Q: What does SG4 give for a neutral Co vacancy in Zr2Co2Au [P4/mbm] (30-atom cell)?
A: The average DOS within approximately ±0.4 eV of the Fermi level is 0.947 states/eV per atom.

Q: What does rVV10 give for NbV3Se8 [Imm2]?
A: The mean atomic volume is 21.6 Å³/atom.

Task: estimate the DFT (PBEsol) result for the Au5Zn4Ge (1 1 0) surface [P4/mmm] (4.5 Å film) (remark: doubtful).
Answer: average DOS within approximately ±0.2 eV of the Fermi level 0.302 states/eV per atom

Task: estimate the HSE06 hybrid DFT result for Nb2Ni3Si [P63/mmc] (remark: doubtful: it includes the strain energy of another functional's geometry).
Answer: E_form -0.40 eV per atom

Task: estimate the r2SCAN meta-GGA result for Cd_Ga in Ba5Ga2Al3Sn [P-6m2] (1 in 6).
Answer: average DOS within approximately ±0.4 eV of the Fermi level 0.371 states/eV per atom

Q: What does r²SCAN+D3(BJ) give for Ti2NbTe6 [C2/m]?
A: The average distance between Ti and its 6 nearest neighbours is 2.762 Å.

Q: What does DFT (PBEsol) give for Se_C (site 2 of 2) in Hf8C3N2 [C2/m] (1 in 6)?
A: The substitution energy E_sub is 2.57 eV.

Task: estimate the HISS+SOC result for a 2D sheet of Hf2PtSe3Te3.
Answer: ionization energy 5.20 eV

Task: estimate the r2SCAN meta-GGA result for Ba2HgS3 [Pnma].
Answer: computed largest gap near EF 1.763 eV and computed highest occupied to lowest unoccupied eigenvalue gap 1.763 eV

Task: estimate the MACE-MPA-0 (machine-learned potential) result for Sc2Pd12BiSb [I4/mmm].
Answer: E_form -0.59 eV per atom

Task: estimate the PBEsol+DMFT result for the TaNb2 (0 0 1) surface [I4/mmm] (4.9 Å film).
Answer: computed band-gap energy 0.00 eV

Q: What does r2SCAN meta-GGA give for the KTaN2 (1 1 0) surface [I-42d] (4.1 Å film)?
A: The ionization energy is 3.75 eV.